Computed values

Within r2SCAN+rVV10, a (116)-oriented Al₃SbP₂ surface [P4̄m2] is found to have a surface energy γ of 0.89 J m-2.
Within r2SCAN meta-GGA, the (001) surface of TlAgS [Pnma] is found to have a surface energy γ of 0.25 J m-2.
Within r2SCAN meta-GGA, a (112)-oriented EuNi₂As₂ surface [P4/nmm] is found to have a surface energy γ of 0.94 J m-2.
Within r2SCAN meta-GGA, the (010) surface of CdAl12Sn5O24 [Pm] is found to have a surface energy γ of 1.01 J m-2.
Within r2SCAN meta-GGA, the (10-11) surface of Zn8Al7SbAs8S8 [R3m] (remark: may be polar) is found to have a surface energy γ of 0.74 J m-2.
a (101̄2)-oriented AcGe₃ surface [P6₃/mmc] was studied in r2SCAN meta-GGA, where its surface energy γ equals 0.58 J m-2.
Within r2SCAN meta-GGA, the (01-18) surface of La2Ni2S [R-3m] is found to have a surface energy γ of 0.99 J m-2.
a (010)-oriented NiRuP₆ surface [C2/m] (spin-restricted) was studied in r2SCAN meta-GGA, where its surface energy γ equals 1.16 J m-2.
a (001)-oriented Zr₇Ni₄As₈ surface [Pm] (spin-restricted) was studied in r2SCAN meta-GGA, where its surface energy γ equals 1.03 J m-2.
a (111)-oriented Sr₂In₂S₃ surface [I2₁3] was studied in r2SCAN+rVV10, where its surface energy γ equals 0.57 J m-2.
a (001)-oriented TlBi₁₅O₈F₃₂ surface [P1] was studied in r2SCAN+rVV10, where its surface energy γ equals 0.53 J m-2.
Within r2SCAN meta-GGA, a (001)-oriented BaNb₂MoO₆ surface [Cmcm] (remark: may be polar) is found to have a surface energy γ of 1.40 J m-2.
a (201)-oriented Zn₂PdO₃ surface [P4₂/mmc] was studied in r2SCAN meta-GGA, where its surface energy γ equals 1.35 J m-2.
A (100)-oriented surface of beryllium aluminate (BeAl₂O₄) [Fd3̄m] was studied in r2SCAN meta-GGA (remark: may be polar), where its surface energy γ equals 2.70 J m-2.
A (0001)-oriented surface of potassium bismuthate (KBiO₃) [P6₃22] was studied in r2SCAN meta-GGA, where its surface energy γ equals 0.22 J m-2.
a (001)-oriented Au₂SiO₃ surface [C2/c] was studied in r2SCAN meta-GGA, where its surface energy γ equals 0.58 J m-2.